Calculated properties

Task: estimate the optB88-vdW//rev-vdW-DF2 result for HF adsorbed on Si-terminated PtSi(011) (axes b < a < c) (remark: the same calculation in rev-vdW-DF2 missed its lab check on binding energies).
Answer: harmonic-oscillator adsorption free energy at 10 Pa, 200 °C 0.67 eV, harmonic-oscillator adsorption free energy at 10 Pa, 300 °C 0.85 eV and harmonic-oscillator adsorption free energy at 10 Pa, 400 °C 1.04 eV

Q: What does optB88-vdW//rev-vdW-DF2 give for adsorbed BHI₂ on Mo(110) (remark: the same calculation in rev-vdW-DF2 missed its lab check on binding energies; some starts fell apart, so it may be short-lived)?
A: The harmonic-oscillator adsorption free energy at 10 Pa, 200 °C is -0.09 eV, the harmonic-oscillator adsorption free energy at 10 Pa, 300 °C is 0.17 eV and the harmonic-oscillator adsorption free energy at 10 Pa, 400 °C is 0.42 eV.

Q: What does RPBE//rev-vdW-DF2 give for CH2CO adsorbed on Ru(10-11) (remark: the same calculation in rev-vdW-DF2 missed its lab check on binding energies)?
A: The harmonic-oscillator adsorption free energy at 10 Pa, 200 °C is -0.10 eV, the harmonic-oscillator adsorption free energy at 10 Pa, 300 °C is 0.18 eV and the harmonic-oscillator adsorption free energy at 10 Pa, 400 °C is 0.46 eV.

Task: estimate the rev-vdW-DF2 result for cyclo[CH(SiI<sub>3</sub>)CHCHCHCH] adsorbed on RuSi(110) (CsCl structure) with mixed Ru/Si termination (remark: this method missed its lab check on binding energies).
Answer: harmonic-oscillator adsorption free energy at 10 Pa, 200 °C 0.00 eV, harmonic-oscillator adsorption free energy at 10 Pa, 300 °C 0.32 eV and harmonic-oscillator adsorption free energy at 10 Pa, 400 °C 0.65 eV